compound  system  method  remark  core-level Zn 2p3/2 binding energy (from the vacuum level of the adsorbate-free surface, calibrated to one measured line) [eV]
bare wurtzite ZnO(10-10)  surface Zn atom (bonded to 3 O, and to Cl of the adsorbate; level with the adsorbate-free surface's top heavy atom; Zn-O 1.94 to 2.08 Å, Zn-adsorbate Cl 2.29 Å) beside reacted HCl (split into Cl (on Zn) and H (on O)), coverage 0.75 per nm²  PBEsol ΔSCF on r²SCAN+rVV10 geometries  its lab check passed, but had no case like this; its calibration, in a metal, may not carry over; other products may be lower  1026.87